aqueous-phase reaction of HF with Si(SiH₃)(OH)₂-SiH₃ (Si cluster model) that breaks the Si-Si bond, 6 additional explicit water molecules, 1 M etchant, associative mechanism; LC-ωPBE-D3(BJ)/SMD//B3LYP-D4 (remark: this method missed its lab check; no saddle was found, so a constrained structure stands in for it); ΔG‡ of TS2 (Si–Si scission, 25 °C) measured from the separated reactants 88.5 kJ/mol
the aqueous oxidation of the Si-H bond of Si(SiH3)(OH)2-H (a cluster model of silicon) by H2O2 with HF, 3 further explicit waters, etchant at 1 mol/L, its parts already together, multistep oxidation; ωB97M-V/SMD//B3LYP-D4 (remark: this method missed its lab check; probably too high, as this functional overestimates saddles with a long O-O bond); ΔG of TS2 relative to the separated reactants (H–O formation, Si–H and O–O cleavage, 2 H transfers, 25 °C) 115.6 kJ/mol
Ge-Ge bond scission of the Ge model cluster GeH(GeH₃)(OH)-GeH₃ by F⁻ in the presence of NH₄⁺ in water, explicit solvation by 3 extra waters, 1 molar etchant in preassociated form, direct channel, not via an adduct; r2SCAN-D4/SMD//B3LYP-D4 (remark: this method missed its lab check; no saddle was found, so a constrained structure stands in for it); Gibbs energy at 25 °C of the second transition state, where the germanium–oxygen bond forms, referenced to infinitely separated reactants 117.1 kJ/mol
aqueous oxidation of the Si-Sb bond of SiH2(OH)-SbH2 (a cluster model of antimony-doped silicon) by H2O2 with F⁻, 3 extra waters included explicitly, relative to the preassociated etchant at 1 M, multistep oxidation path; ωB97M-V/C-PCM//B3LYP-D4 (remark: this method missed its lab check; the vibrations don't confirm a saddle); Gibbs energy of the Si–Sb cleavage transition state (TS2) at 25 °C measured from the reactants at infinite separation 39.4 kJ/mol
Si–Si bond cleavage by water in the Si cluster model SiH₂(SiH₃)-SiH₃ in the aqueous phase, model with 6 extra explicit waters, reacting directly in pure water without forming an adduct; LC-ωPBE-D3(BJ)/SMD//B3LYP-D4 (remark: this method missed its lab check; in ωB97M-V/SMD it lies below a neighboring minimum, so is no barrier from that side); relative Gibbs energy of TS2 (hydrogen transfer, 25 °C, separated reactants as zero) 121.1 kJ/mol
splitting of the Ti–N bond of Ti(OH)₃-NHTi(OH)₃ (a molecular model of the oxidised surface of titanium nitride) on reaction with H₃PO₄ in water, pathway with the entering group first bound to the metal, at 1 M etchant with 3 more explicit waters; r2SCAN-D4/SMD//B3LYP-D4 (remark: this method missed its lab check; no saddle was found, so a constrained structure stands in for it; includes the metal's uptake of water; the metal may hold too few waters; forms with a further bridge, which can be much lower, were left out); Gibbs free energy of TS2 (Ti–N bond cleavage with H transfer) relative to the separated reactants at 25 °C -34.0 kJ/mol
the aqueous cleavage of the Si-O bond of Si(OH)3-OSi(OH)2F (a cluster model of SiO2) by H3PO4, 3 further explicit waters, etchant at 1 mol/L, associative path; ωB97M-V/SMD//B3LYP-D4 (remark: this method missed its lab check; in ωB97M-V/SMD it lies below a neighboring minimum, so is no barrier from that side); relative Gibbs energy of TS2 (hydrogen transfer, 25 °C, separated reactants as zero) 54.1 kJ/mol
oxalic acid cleavage of the Ga-O bond in Ga(OH)₂(H₂O)-OGa(OH)₂(H₂O), a cluster model of Ga₂O₃, in aqueous solution, pathway with the entering group first bound to the metal, at 1 M etchant with 3 more explicit waters; ωB97M-V/SMD//B3LYP-D4 (remark: this method missed its lab check; no saddle was found, so a constrained structure stands in for it; includes the metal's uptake of water; the metal may hold too few waters; forms with a further bridge, which can be much lower, were left out); Gibbs energy at 25 °C of the second transition state, where the gallium–oxygen bond forms, referenced to infinitely separated reactants -35.7 kJ/mol
hydrolytic Si–Br bond cleavage by aqueous acid (H₃O⁺) in the Si(SiH₃)₃–Br cluster model of halogen-etched Si, 4 additional explicit water molecules, 1 M etchant, associative mechanism; PBE0-D3(BJ)/SMD//B3LYP-D4 (remark: this method missed its lab check; in ωB97M-V/SMD it lies below a neighboring minimum, so is no barrier from that side; probably too high, as the hydronium must stay beside the bond); Gibbs free energy of TS2 (Si–Br bond cleavage with H transfer) relative to the separated reactants at 25 °C 42.5 kJ/mol
reaction in which H₂O₂ in water oxidizes the aluminum–antimony bond of the AlSb model cluster Al(OH)₂(H₂O)-SbH₂, stepwise oxidation mechanism, 3 additional explicit waters, etchant concentration 1 mol/L; LC-ωPBE-D3(BJ)/SMD//B3LYP-D4 (remark: this method missed its lab check; includes the metal's uptake of water; the metal may hold too few waters); relative Gibbs energy of TS2 (hydrogen transfer, 25 °C, separated reactants as zero) 22.0 kJ/mol; free energy of transition state 3 relative to the isolated reactants, Sb-O bond forming while the Al-Sb and O-O bonds break with H transfer, 25 °C 54.1 kJ/mol
aqueous cleavage of the Si-O bond of Si(OH)2-O in the ring Si(OH)2O(Si(OH)2O) (a cluster model of strained SiO2) by HF with H3O⁺, 3 more waters included explicitly, 1 mol dm⁻³ etchant with its components already associated, proceeds associatively; r2SCAN-D4/SMD//B3LYP-D4 (remark: this method missed its lab check; no saddle was found, so a constrained structure stands in for it; in ωB97M-V/SMD it lies below a neighboring minimum, so is no barrier from that side); Gibbs energy of the Si–O cleavage transition state (TS2) at 25 °C measured from the reactants at infinite separation -15.0 kJ/mol
Si–Br bond cleavage in SiH₃-Br by F⁻ in aqueous solution, 3 additional explicit water molecules, 1 M etchant, associative mechanism; r2SCAN-D4/SMD//B3LYP-D4 (remark: this method missed its lab check; no saddle was found, so a constrained structure stands in for it); Gibbs energy of the Si–Br cleavage transition state (TS2) at 25 °C measured from the reactants at infinite separation -32.8 kJ/mol
In-O bond breaking by H₂O₂(aq), without O-O scission, in In₂O₃ modeled as an InCl₂(H₂O)-OIn(OH)₂(H₂O) cluster, pathway with the entering group first bound to the metal, at 1 M etchant with 3 more explicit waters; r2SCAN-D4/SMD//B3LYP-D4 (remark: this method missed its lab check; in ωB97M-V/SMD it lies below a neighboring minimum, so is no barrier from that side; includes the metal's uptake of water; the metal may hold too few waters; forms with a further bridge, which can be much lower, were left out); relative Gibbs energy of TS2 (hydrogen transfer, 25 °C, separated reactants as zero) -70.1 kJ/mol
aqueous Sc-O scission with H₃PO₄ as the etching species (ScCl₂(H₂O)-OSc(OH)₂(H₂O) cluster for Sc₂O₃), pathway with the entering group first bound to the metal, at 1 M etchant with 3 more explicit waters; PBE0-D3(BJ)/SMD//B3LYP-D4 (remark: this method missed its lab check; in ωB97M-V/SMD it lies below a neighboring minimum, so is no barrier from that side; includes the metal's uptake of water; the metal may hold too few waters; forms with a further bridge, which can be much lower, were left out); relative Gibbs energy of TS2 (hydrogen transfer, 25 °C, separated reactants as zero) -114.9 kJ/mol
Hf–O bond cleavage in the hafnium silicate cluster model Hf(OSiH₃)₂(OH)–OSiH₃ by HF with H₃O⁺ in aqueous solution, 3 extra explicit H2O, [preassociated etchant] = 1 M, via initial coordination of the entering group to the metal; ωB97M-V/SMD//B3LYP-D4 (remark: this method missed its lab check; in ωB97M-V/SMD it lies below a neighboring minimum, so is no barrier from that side; includes the metal's uptake of water; the metal may hold too few waters; forms with a further bridge, which can be much lower, were left out); relative Gibbs energy of TS2 (hydrogen transfer, 25 °C, separated reactants as zero) -97.1 kJ/mol
the aqueous cleavage of the Ge-Ge bond of GeH2(GeH3)-GeH3 (a cluster model of germanium) by water, 2 further explicit waters, in pure water, direct path with no adduct; LC-ωPBE-D3(BJ)/SMD//B3LYP-D4 (remark: this method missed its lab check; in ωB97M-V/SMD it lies below a neighboring minimum, so is no barrier from that side); Gibbs free energy of TS2 (2 H transfers) relative to the separated reactants at 25 °C 177.5 kJ/mol
aqueous Si-Ge scission with HF as the etching species (SiH₂(GeH₃)-GeH₃ cluster for SiGe), 4 additional explicit water molecules, 1 M etchant, associative mechanism; LC-ωPBE-D3(BJ)/SMD//B3LYP-D4 (remark: this method missed its lab check; in ωB97M-V/SMD it lies below a neighboring minimum, so is no barrier from that side); Gibbs energy of the Si–Ge cleavage transition state (TS2) at 25 °C measured from the reactants at infinite separation 104.5 kJ/mol; free energy of the H-transfer transition state TS3 relative to the isolated reactants at 25 °C 106.2 kJ/mol
Si-Cl cleavage by HF(aq) in SiH₃-Cl, 3 additional explicit water molecules, 1 M etchant, associative mechanism; ωB97M-V/SMD//B3LYP-D4 (remark: this method missed its lab check; no saddle was found, so a constrained structure stands in for it); Gibbs energy of the Si–Cl cleavage transition state (TS2) at 25 °C measured from the reactants at infinite separation 12.5 kJ/mol
aqueous reaction SiF₃-CH₃ + H2O (Si–C cleavage, low-k organosilicate cluster model), 6 additional explicit water molecules, pure water, associative mechanism; ωB97M-V/C-PCM//B3LYP-D4 (remark: this method missed its lab check; in ωB97M-V/SMD it lies below a neighboring minimum, so is no barrier from that side); Gibbs free energy of TS2 (2 H transfers) relative to the separated reactants at 25 °C 38.7 kJ/mol
aqueous cleavage of the Si-O bond of SiF-O at a bridgehead of the cage Si(OSiH2O)3SiH (a cluster model of SiO2) by HF, 3 additional explicit water molecules, 1 M etchant, associative mechanism; ωB97M-V/SMD//B3LYP-D4 (remark: this method missed its lab check; in ωB97M-V/SMD it lies below a neighboring minimum, so is no barrier from that side); relative Gibbs energy of TS2 (hydrogen transfer, 25 °C, separated reactants as zero) 38.1 kJ/mol
the aqueous cleavage of the Si-O bond of Si(OH)3-OB(OH)3⁻ (a cluster model of borosilicate glass) by HF with HCl, 3 further explicit waters, etchant at 1 mol/L, its parts already together, associative path; r2SCAN-D4/SMD//B3LYP-D4 (remark: this method missed its lab check; in ωB97M-V/SMD it lies below a neighboring minimum, so is no barrier from that side); relative Gibbs energy of TS2 (hydrogen transfer, 25 °C, separated reactants as zero) -17.1 kJ/mol; free energy of the H-transfer transition state TS4 relative to the isolated reactants at 25 °C -15.3 kJ/mol
aqueous cleavage of the Ge-Ge bond of Ge(OH)-Ge at a corner of a ten-atom germanium cage capped with H, as on a (111) face (a cluster model of germanium), by HF₂⁻, 3 additional explicit water molecules, 1 M etchant, associative mechanism; ωB97M-V/SMD//B3LYP-D4 (remark: this method missed its lab check; no saddle was found, so a constrained structure stands in for it); Gibbs free energy of TS2 (Ge–Ge cleavage and H transfer) relative to the separated reactants at 25 °C 114.2 kJ/mol
aqueous oxidation of the Si-H bond of Si(SiH3)(CH3)(OH)-H (a cluster model of silicon with carbon) by peracetic acid, stepwise oxidation mechanism, 3 additional explicit waters, etchant concentration 1 mol/L; ωB97M-V/C-PCM//B3LYP-D4 (remark: this method missed its lab check; in ωB97M-V/SMD it lies below a neighboring minimum, so is no barrier from that side); Gibbs free energy of TS2 (2 H transfers) relative to the separated reactants at 25 °C 91.6 kJ/mol
aqueous cleavage of the Si-O bond of Si(OSiH3)2(SiH3)-OSiH3 (a cluster model of silicon's native oxide) by H3PO4, 3 additional explicit water molecules, 1 M etchant, associative mechanism; ωB97M-V/C-PCM//B3LYP-D4 (remark: this method missed its lab check; in ωB97M-V/SMD it lies below a neighboring minimum, so is no barrier from that side); Gibbs free energy of TS2 (Si–O bond cleavage with H transfer) relative to the separated reactants at 25 °C 75.1 kJ/mol
wet-etch step in which aqueous F⁻ breaks the Si-Ge bond of the SiGe cluster model SiH₂(GeH₃)-GeH₃, 2 additional explicit water molecules, 1 M etchant, associative mechanism; ωB97M-V/SMD//B3LYP-D4 (remark: this method missed its lab check; no saddle was found, so a constrained structure stands in for it; in ωB97M-V/SMD it lies below a neighboring minimum, so is no barrier from that side); Gibbs energy of the Si–Ge cleavage transition state (TS2) at 25 °C measured from the reactants at infinite separation 49.9 kJ/mol
aqueous-phase reaction of HF plus H₃PO₄ with the low-k SiCOH model cluster Si(CH₃)₂(OH)–OSi(OH)₃ that breaks the Si–O bond, 3 more waters included explicitly, 1 mol dm⁻³ etchant with its components already associated, proceeds associatively; ωB97M-V/C-PCM//B3LYP-D4 (remark: this method missed its lab check; in ωB97M-V/SMD it lies below a neighboring minimum, so is no barrier from that side); relative Gibbs energy of TS2 (hydrogen transfer, 25 °C, separated reactants as zero) 79.4 kJ/mol; free energy of the third transition state (Si-O bond breaking with hydrogen transfer) with respect to the isolated reactants at 25 °C 80.6 kJ/mol
the aqueous cleavage of the Ge-O bond of Ge(OH)3-OH by water, 3 further explicit waters, in pure water, associative path; LC-ωPBE-D3(BJ)/SMD//B3LYP-D4 (remark: this method missed its lab check; in ωB97M-V/SMD it lies below a neighboring minimum, so is no barrier from that side); Gibbs free energy of TS2 (2 H transfers) relative to the separated reactants at 25 °C 60.6 kJ/mol; ΔG(separated reactants → TS3) at 25 °C with 2 H transfers in TS3 61.7 kJ/mol; G(TS4) − G(separated reactants) for Ge-O cleavage at 25 °C 38.0 kJ/mol
the aqueous cleavage of the Si-N bond of SiF3-N(SiH3)2 (a cluster model of silicon nitride) by H3PO4, 2 further explicit waters, etchant at 1 mol/L, associative path; ωB97M-V/C-PCM//B3LYP-D4 (remark: this method missed its lab check; in ωB97M-V/SMD it lies below a neighboring minimum, so is no barrier from that side); relative Gibbs energy of TS2 (hydrogen transfer, 25 °C, separated reactants as zero) 24.2 kJ/mol
oxidative attack of aqueous H₂O₂, accompanied by the F⁻ ion, on the Ge–Si bond of the SiGe model cluster GeH₃-SiH₃, 3 extra waters included explicitly, relative to the preassociated etchant at 1 M, multistep oxidation path; LC-ωPBE-D3(BJ)/SMD//B3LYP-D4 (remark: this method missed its lab check; no saddle was found, so a constrained structure stands in for it); Gibbs energy of the Ge–Si cleavage transition state (TS2) at 25 °C measured from the reactants at infinite separation 81.0 kJ/mol
reaction in which H₂O₂ in water oxidizes the indium–arsenic bond of the InAs model cluster In(OH)₂(H₂O)-AsH₂, stepwise oxidation mechanism, 6 additional explicit waters, etchant concentration 1 mol/L; ωB97M-V/SMD//B3LYP-D4 (remark: this method missed its lab check; probably too high, as this functional overestimates saddles with a long O-O bond; includes the metal's uptake of water; the metal may hold too few waters); Gibbs free energy of TS2 (As–O bond formation, In–As and O–O bond cleavage, H transfer) relative to the separated reactants at 25 °C 96.7 kJ/mol
the aqueous cleavage of the Al-P bond of AlCl2(H2O)-PH2 (a cluster model of AlP) by acid hydrolysis with H3O⁺, 3 further explicit waters, etchant at 1 mol/L, hydrolysis; ωB97M-V/SMD//B3LYP-D4 (remark: this method missed its lab check; the vibrations don't confirm a saddle; includes the metal's uptake of water; the metal may hold too few waters); Gibbs energy of the Al–P cleavage transition state (TS2) at 25 °C measured from the reactants at infinite separation -71.1 kJ/mol
aqueous Ti-O scission with HF as the etching species (Ti(OH)F₂-OTi(OH)₃ cluster for TiO₂), pathway with the entering group first bound to the metal, at 1 M etchant with 3 more explicit waters; ωB97M-V/C-PCM//B3LYP-D4 (remark: this method missed its lab check; no saddle was found, so a constrained structure stands in for it; includes the metal's uptake of water; the metal may hold too few waters; forms with a further bridge, which can be much lower, were left out); Gibbs energy of the Ti–O cleavage transition state (TS2) at 25 °C measured from the reactants at infinite separation 0.7 kJ/mol